DFT results

Within r2SCAN+rVV10, Au(111) on Ga2O3(100) (β-gallia structure) is found to have an interface distance d_int of 2.69 angstrom.
Within r2SCAN+rVV10, Cu(111) on polar orthorhombic hafnia-structured ZrO2(210) is found to have an interface distance d_int of 1.79 angstrom.
Mg(0001) on Pb-ended PbTiO3(100) (tetragonal perovskite structure) was studied in r2SCAN+rVV10, where its interface distance d_int equals 2.47 angstrom.
Within r2SCAN+rVV10, Y(0001) on Ta2O5(111) is found to have an interface distance d_int of 0.62 angstrom.